{"compound": "0.50 ML O/Mo(110) in the (2×1) phase (3-fold hollow sites)", "system": "reaction HfCp(NMe2)3 → Hf(C5H5)(NMe2)2* + NMe2* (HfCp(NMe2)3 = (cyclopentadienyl)tris(dimethylamido)hafnium), supercell area of 1.12 nm²", "method": "r2SCAN+rVV10", "remark": "crowded by its periodic images", "d_TS(Hf–N) of the bond cleaved in the reaction [Å]": 2.78, "lower limit of the transition-state imaginary frequency [cm⁻¹]": 35, "zero-point energy of the transition state less that of the separated reactants [eV]": -0.01}
{"compound": "unpassivated (010)-oriented NiSi (Pnma axes, with b the smallest lattice constant)", "system": "reaction Hf(NEtMe)4 → Hf(NEtMe)3* + NEtMe* (with further changes of bonds; Hf(NEtMe)4 = tetrakis(ethylmethylamido)hafnium), supercell area of 2.26 nm²", "method": "r2SCAN+rVV10", "remark": "other bonds change too; the saddle may be that of another motion; the slab has a lower form", "d_TS(Hf–N) of the bond cleaved in the reaction [Å]": 4.06, "lower limit of the transition-state imaginary frequency [cm⁻¹]": 151}